Cs2K2CdAs2 [R-3m, No. 166] | DFT-LDA | hole conductivity effective mass (directional harmonic mean) 1.114 mₑ
Mg2Hg2TeSe3 [Pm, No. 6] | LMBJ (remark: doubtful) | hole conductivity effective mass (directional harmonic mean) 0.664 mₑ
V2CdCl6 [C2/m, No. 12], isolated sheet, 1 ML | r2SCAN+rVV10 (remark: not the ground state; doubtful) | hole conductivity effective mass (directional harmonic mean) 4.243 mₑ
W4S3Te5 [Cm] | rev-vdW-DF2 | hole conductivity effective mass (directional harmonic mean) 1.621 mₑ
Pb5SnS4Se2 [P-3m1] | r²SCAN (remark: doubtful) | hole conductivity effective mass (directional harmonic mean) 0.127 mₑ
CsMgTlTe2 [C2/m] | AM05 | hole conductivity effective mass (directional harmonic mean) 2.163 mₑ
BaInTaO5 [C2/c, No. 15] | GGA-PBEsol | hole conductivity effective mass (directional harmonic mean) 3.423 mₑ
BaCrO4 [Cmcm, No. 63] | GGA-PBEsol (remark: doubtful) | hole conductivity effective mass (directional harmonic mean) 6.192 mₑ
ZnInPS [R3m, No. 160] | r²SCAN | hole conductivity effective mass (directional harmonic mean) 0.251 mₑ
Ag6Ga4Al2Se5S7 [P1] | r²SCAN | hole conductivity effective mass (directional harmonic mean) 0.551 mₑ | mixing enthalpy with respect to I-4 Ag3Ga2AlSe6 and I-4 Ag3Ga2AlS6 6.497 meV/atom
LiTaCoAl [F-43m, No. 216] | GGA-PBEsol | hole conductivity effective mass (directional harmonic mean) 0.455 mₑ | G_VRH 109.9 GPa | E_Hill 269.6 GPa | C11 279.9 GPa | C12 106.2 GPa
Ba3SrPo4 [Pm-3m, No. 221] | WC | hole conductivity effective mass (directional harmonic mean) 0.274 mₑ